We ran PBEsol on Si: the Si(001) surface with 4 Cl and 2 Si added, structure f34b58 and found that its ΔE vs. initial structure is -0.56 eV.

When HfO2: polar orthorhombic HfO2 with 1 C and 1 Zr added, and 1 Hf and 2 O removed, in charge state +2, structure 3c08e6 is calculated with PBEsol, the ΔE vs. initial structure is 1.14 eV.